Calculated properties

We ran HSE06 hybrid DFT on the (110) facet of hafnium monosulfide (HfS) in I41md (d_slab = 13.1 Å) and found that its electron affinity (EA) is 2.63 eV.
We ran GAM on a neutral I vacancy (next to 3 Ge) in a sheet of SrGe2I6 (27-atom cell) and found that its electron affinity (EA) is 4.17 eV.
When the (100) surface of Sr2ZnPBi in Cmc21 (8.8 Å film) is calculated with HSE06 hybrid DFT, the electron affinity (EA) is 2.69 eV.
When the (001) facet of IrPTe in Pbca (d_slab = 12.2 Å) is calculated with HSE06 hybrid DFT, the electron affinity (EA) is 4.13 eV.
We ran MS-B86bl on the (010) facet of GaAl2N3 in Cc (d_slab = 14.1 Å) and found that its electron affinity (EA) is 2.88 eV.
We ran HSE06 hybrid DFT on the (10-10) facet of MgCdZnSe3 in P63mc (d_slab = 10.8 Å) and found that its electron affinity (EA) is 3.78 eV.
We ran r2SCAN+rVV10 on the (100) facet of KNaCdSnS4 in I-4 (d_slab = 7.0 Å) and found that its electron affinity (EA) is 3.81 eV.
When a two-dimensional structure of ZrTeS4 in C2/m (number of layers: 2) is calculated with r2SCAN+D3(BJ), the electron affinity (EA) is 4.80 eV.
We ran HSE03 on the (11-20) facet of BeZn3S2Se2 in R3m (d_slab = 7.6 Å) and found that its electron affinity (EA) is 3.16 eV.
We ran HISS on the (100) facet of In3Al2AsSb4 in C2 (d_slab = 14.9 Å) and found that its electron affinity (EA) is 3.89 eV.
We ran DFT-LDA on a two-dimensional structure of ZrSnSe4 in Cmc21 (number of layers: 2) and found that its electron affinity (EA) is 4.41 eV.
When the (11-20) surface of Cd3HgTe4 in P3m1 (9.2 Å film) is calculated with r2SCAN meta-GGA, the electron affinity (EA) is 3.84 eV.